Simulation summary

* orthorhombic BaSrIn4 [Imm2]: DFT-r2SCAN ε_1 at 633 nm 7.6, imaginary part of the relative permittivity at 633 nm 35
* monoclinic Ca4Mg3Zn2 [C2/m]: DFT-r2SCAN small-sphere absorption in water over the 400–700 nm range 32 μm²/μm³, small-sphere absorption in water over the 700–1350 nm range 3.6 μm²/μm³
* trigonal AgBi4Te7 [P-3m1]: r2SCAN+rVV10 ρλ product along the least favorable axis 84.4 ×10⁻¹⁶ Ω m²
* orthorhombic Sc3CO2 [Immm]: DFT-r2SCAN nearest-neighbour Sc–C distance 2.23 Å, nearest-neighbour Sc–O distance 2.25 Å